Simulation summary

Calculations on ordered LuTe0.5S0.5 (space group R3m) with HSE06 yield a polycrystalline transverse sound velocity of 2.400 km s⁻¹ and a Debye temperature derived from elastic moduli of 278.1 K.
With r²SCAN, we obtain for PtNi3 (space group I4/mmm) a polycrystalline transverse sound velocity of 2.691 km s⁻¹ and a Debye temperature derived from elastic moduli of 393.1 K.
With r²SCAN, we obtain for TiPdGe (space group F-43m) a polycrystalline transverse sound velocity of 2.756 km s⁻¹ and a Debye temperature derived from elastic moduli of 355.9 K.
With r²SCAN, we obtain for FeSn5 (space group I4/mcm) a polycrystalline transverse sound velocity of 1.481 km s⁻¹ and a Debye temperature derived from elastic moduli of 171.6 K.
Calculations on CaMg2S3 (space group C2/m) with HSE06 yield a polycrystalline transverse sound velocity of 4.215 km s⁻¹ and a Debye temperature derived from elastic moduli of 517.7 K.
With Stillinger-Weber (force field), we obtain for ordered Cd0.75Hg0.25Se0.25S0.75 (space group Imm2) a polycrystalline transverse sound velocity of 2.434 km s⁻¹ and a Debye temperature derived from elastic moduli of 273.3 K.
With r²SCAN, we obtain for TiNi4 (space group R-3m) a polycrystalline transverse sound velocity of 2.745 km s⁻¹ and a Debye temperature derived from elastic moduli of 406.7 K.
With HSE06, we obtain for EuPt (space group P6_3/mmc) a polycrystalline transverse sound velocity of 1.570 km s⁻¹ and a Debye temperature derived from elastic moduli of 174.9 K.
Calculations on Mg6Co2Ag (space group P-3m1) with r²SCAN yield a polycrystalline transverse sound velocity of 2.913 km s⁻¹ and a Debye temperature derived from elastic moduli of 368.2 K.
Calculations on Ga2Al4P3As3 (space group P3m1) with GAM yield a polycrystalline transverse sound velocity of 3.650 km s⁻¹ and a Debye temperature derived from elastic moduli of 427.4 K.
Calculations on ordered ScAs0.5Sb0.5 (space group Imma) with SevenNet-l3i5 (machine-learned potential) yield a polycrystalline transverse sound velocity of 2.426 km s⁻¹ and a Debye temperature derived from elastic moduli of 283.9 K.
With BEEF-vdW, we obtain for TaPt (space group Pmma) a polycrystalline transverse sound velocity of 2.311 km s⁻¹ and a Debye temperature derived from elastic moduli of 301.7 K.